Crystal & Space group & Theory & Density of states within about 0.2 eV of the Fermi level [states/eV per atom] \\
\hline
Zr2NbN3 & Immm & DFT (PBE) & 0.358 \\